| crystal | space group | theory | result |
|---|---|---|---|
| C9H9NO5S | P-1, triclinic | r²SCAN+rVV10 | distance between the nearest hydrogen and oxygen atoms 0.97 Å; distance between the nearest hydrogen and nitrogen atoms 1.03 Å; distance between the nearest carbon and hydrogen atoms 1.08 Å; distance between the nearest carbon and nitrogen atoms 1.33 Å; shortest C–C bond length 1.37 Å; distance between the nearest carbon and oxygen atoms 1.38 Å |
| SrIrCu2 | R3m | DFT (r2SCAN) | free-carrier plasma frequency 4.15 eV; root mean square (RMS) electron velocity on the Fermi surface 5.64 ×10⁵ m/s; interconnect figure of merit ρλ 16.9 ×10⁻¹⁶ Ω m²; lowest Drude plasma frequency 2.66 eV; ωp,max 4.73 eV; ρ0λ along the best axis 12.7 ×10⁻¹⁶ Ω m² |
| Ba2Pd6GaAs | R-3m, rhombohedral | DFT (r2SCAN) | density of states at the Fermi energy 0.14 per eV per atom |
| Ti5CoGa4 | P4/mmm | DFT (r2SCAN) | free-carrier plasma frequency 3.41 eV; root mean square (RMS) electron velocity on the Fermi surface 3.27 ×10⁵ m/s; interconnect figure of merit ρλ 14.8 ×10⁻¹⁶ Ω m²; lowest Drude plasma frequency 1.64 eV; ωp,max 4.01 eV; ρ0λ along the best axis 10.8 ×10⁻¹⁶ Ω m² |
| Ni3Sb2Se2 | C2/m | DFT (r2SCAN) | real dielectric function ε1(633 nm) -6.0; imaginary dielectric function ε2(633 nm) 21 |
| Ac2SiBr2 | P-3m1, trigonal | r²SCAN+rVV10 | energy above the hull (EAH) 0.0 meV/atom; cohesive energy (E_coh) 4.70 eV per atom; density ρ 5.91 g/cm3; formation energy E_f calculated with spin–orbit coupling (SOC) -1.598 eV per atom |
| Sc2ZrN3 | Immm, orthorhombic | DFT (r2SCAN) | Sc 3d contribution to N(EF) in states per eV per Sc atom 0.26; Zr 4d contribution to N(EF) in states per eV per Zr atom 0.41; N 2p contribution to N(EF) in states per eV per N atom 0.067 |
| Ti3Cu4Si4 | Immm, orthorhombic | DFT (r2SCAN) | elastic tensor component C44 71.7 GPa; elastic tensor component C55 84.2 GPa; elastic tensor component C66 115 GPa |
| dichromium pentoxide | Pmmn, orthorhombic | r²SCAN+U+rVV10 | computed Eg (direct) 1.60 eV |
| Sr2Pt4SnSb3 | P-4m2 | DFT (r2SCAN) | ε2^inter(0.5 eV) 57; ε2^inter(0.75 eV) 33; ε2^inter(1 eV) 23; ε2^inter(1.25 eV) 17; ε2^inter(1.5 eV) 16; ε2^inter(2 eV) 13 |
| Ba4Bi2O | P21/m, monoclinic | r²SCAN+rVV10 | average Bader charge of Ba 1.28 e; average Bader charge of Bi -1.86 e; average Bader charge of O -1.43 e |
| Cs3Cr2O8H | C2/m, monoclinic | r²SCAN shifted to the HSE06 gap | lowest photon energy with direct absorption coefficient α_dir ≥ 1 μm⁻¹ 4.42 eV; computed absorption onset relative to the band gap 0.05 eV; lowest photon energy with direct absorption coefficient α_dir ≥ 10 μm⁻¹ 4.47 eV; optical absorption coefficient for vertical transitions at a wavelength of 589 nm 0.00 per μm; ideal PCE at 0.5 μm absorber thickness (direct transitions only) 0.0 % |
| Y4PdIn12 | Im-3m, cubic | DFT (r2SCAN) | lightness (L*) 86; colour parameter a* -1; CIELAB b* (+ yellow, − blue) 2; chroma in the CIE L*a*b* colour space 3 |
| SrGeBi | Cmcm, orthorhombic | r²SCAN+rVV10 | spectral extent of optical hyperbolicity 0.00 eV; mean imaginary part of the interband dielectric function from 800 to 2500 nm 37 |
| Cu2NiAsO6 | C2/c | r²SCAN+U | Ni quadrupolar coupling constant CQ (absolute value) 14.2 MHz; max. NQR freq. (Ni) 7.10 MHz; electric field gradient Vzz at As -9.27 ×10²¹ V/m²; EFG asymmetry parameter η at the As site 0.79; As quadrupolar coupling constant CQ (absolute value) 69.7 MHz; max. NQR freq. (As) 38.3 MHz |
| BaMg2Ir | Cmcm | DFT (r2SCAN) | worst-axis ρ0λ 22.6 ×10⁻¹⁶ Ω m² |
| Ni2Sn3 | P63/mmc, hexagonal | DFT (r2SCAN) | Fermi-level density of states g(EF) in the presence of SOC 0.32 per eV per atom |
| HfAgZn | P-6m2 | DFT (r2SCAN) | electric field gradient Vzz at Zn 6.70 ×10²¹ V/m²; EFG asymmetry parameter η at the Zn site 0.00; Zn quadrupolar coupling constant CQ (absolute value) 19.8 MHz; max. NQR freq. (Zn) 5.93 MHz |
| Mg5Ga2Bi | I4/mcm, tetragonal | DFT (r2SCAN) | lightness (L*) 84; colour parameter a* -1; CIELAB b* (+ yellow, − blue) 0.00; chroma in the CIE L*a*b* colour space 1 |
| MnIn2Ti2S6 | C2/m, monoclinic | DFT (r2SCAN) | ΔEf -1.1 eV per atom |
| Pd6ZnIn | P4/mmm, tetragonal | DFT (r2SCAN) | distance between the nearest palladium and zinc atoms 2.74 Å; shortest Pd–Pd bond length 2.75 Å; distance between the nearest palladium and indium atoms 2.80 Å |
| Ba2Fe4AsP3 | Amm2, orthorhombic | DFT (r2SCAN) | incompressibility 63 GPa |
| BaMgAl | I4/mmm | DFT (r2SCAN) | ε2^inter(0.5 eV) 37; ε2^inter(0.75 eV) 20; ε2^inter(1 eV) 18; ε2^inter(1.25 eV) 27; ε2^inter(1.5 eV) 26; ε2^inter(2 eV) 20 |
| Ca2PtAl3 | P63/mmc | DFT (r2SCAN) | density of states at the Fermi energy 0.39 per eV per atom |